{"compound": "Sc4FeCo", "space_group": "P4/mmm", "method": "WC", "net magnetic moment [μB/atom]": 0.11}
{"compound": "Ga5N3P2", "space_group": "R3m", "method": "PBEsol", "volume [Å³/atom]": 14.6}